DFT results

formula & system & method & remark & isotropic hyperfine constant a(²⁹Si) [MHz] & anisotropic ²⁹Si hyperfine constant b (A∥ = a + 2b) [MHz] \\
\hline
c-Si & substitutional tin adjacent to a silicon self-interstitial, charge +1, spin 1/2, about Cs symmetry, nucleus: Si with 3 Si at 2.33 to 2.34 Å and 1 Sn at 2.53 Å, 4.7 Å from the atom with the most spin & PBEsol on HSE06 geometries & this charge is never the stable one; the isotropic part lacks core polarization & -34.3 & -1.38 \\